When ordered Mo₀.₅W₀.₅CrSi₄ (P1̄, no. 2) is calculated with LDA (remark: doubtful: it includes the strain energy of another functional's geometry), the ΔE_mix vs. C2/m WCrSi₄ and C2/m MoCrSi₄ is -0.281 meV/atom.